1. 4H-SiC, As_Si–P_Si center, 4H, q = 0, Cs symmetry: HSE06 at r²SCAN's lattice (remark: the structure may be metastable in r2SCAN) d_min(P–C) at the defect 1.673 Å